Simulation summary

When Co4FeRu3 (Im-3m) is calculated with PBEsol+DMFT, the largest screened d-shell local moment in the paramagnetic phase is 2.633 μ_B and the largest instantaneous d-shell magnetic moment is 2.849 μ_B.